cubic GaSc3 (Pm-3m, cubic), neutral interstitial O (O_i), Sc-rich environment, 32 atoms per supercell
functional: DFT (LDA)
remark: doubtful: it includes the strain energy of another functional's geometry
defect formation energy: -7.10 eV

Ga5InTeSe5, neutral Se vacancy (VSe) (site 1 of 5) in a sheet, 36 atoms per supercell, pure elements as reference
functional: DFT (r2SCAN)
defect formation energy: 2.84 eV

tetragonal Zn4Ir2Ca (I4/mmm, tetragonal), neutral Ir vacancy (VIr), 28 atoms per supercell, pure elements as reference
functional: optPBE-vdW
remark: doubtful: it includes the strain energy of another functional's geometry
defect formation energy: 1.53 eV

rhombohedral AuPd3Ca2 (R-3m, rhombohedral), neutral interstitial C (C_i), 24 atoms per supercell, pure elements as reference
functional: DFT-PBEsol
defect formation energy: 2.19 eV

orthorhombic Ni3Pt3Ti2 (Pmmm, orthorhombic), neutral Pt antisite on the Ti site (PtTi), 32 atoms per supercell, pure elements as reference
functional: r2SCAN+rVV10
defect formation energy: 2.80 eV

monoclinic Sc2Se3 (C2/c, monoclinic), neutral Se self-interstitial (Se_i), Se-rich environment, 30 atoms per supercell
functional: AM05
remark: doubtful: it includes the strain energy of another functional's geometry
defect formation energy: 0.94 eV

trigonal Sn3Co2La9 (P-3m1, trigonal), neutral La vacancy (VLa) (13-fold site), 28 atoms per supercell, pure elements as reference
functional: DFT-PBEsol
defect formation energy: 1.57 eV

tetragonal Ga10NiLa2 (I4/mmm, tetragonal), neutral Ga vacancy (VGa) (site 1 of 4), 26 atoms per supercell, pure elements as reference
functional: hybrid DFT (HSE06)
remark: doubtful: it includes the strain energy of another functional's geometry
defect formation energy: 0.47 eV

monoclinic AgPt3 (C2/m, monoclinic), neutral interstitial O (O_i), Ag-rich environment, 36 atoms per supercell
functional: DFT (r2SCAN)
remark: doubtful
defect formation energy: 1.44 eV

rhombohedral Bi2IrLiO6 (R3, rhombohedral), neutral O self-interstitial (O_i), 30 atoms per supercell, pure elements as reference
functional: r2SCAN+D3(BJ)
defect formation energy: 1.08 eV

hexagonal ZnAuNb4C2 (P-6m2, hexagonal), neutral Zn vacancy (VZn), 32 atoms per supercell, pure elements as reference
functional: PET-OMAD-S (machine-learned potential)
defect formation energy: 2.00 eV

Ta2Mo2S3Se5 (P3m1), neutral S-on-Mo antisite (site 1 of 2), 36-atom cell, from the pure elements
functional: rVV10
defect formation energy: 4.70 eV